| Crystal | Space group | Case | Theory | Result |
|---|---|---|---|---|
| IrAsS4 | C2/m | - | HSE06 with spin–orbit coupling | relaxation-time-normalized electrical conductivity of the undoped crystal at 600 K 0.0011 ×10¹⁸ per Ω m s; relaxation-time-normalized electrical conductivity of the undoped crystal at 900 K 0.043 ×10¹⁸ per Ω m s |
| orthorhombic manganese(II) orthovanadate | - | T = 300 K | r2SCAN+U | κL along a 4.0 W m-1 K-1; κ_lat (b axis) 3.7 W m-1 K-1; lattice thermal conductivity along [001] 4.5 W m-1 K-1 |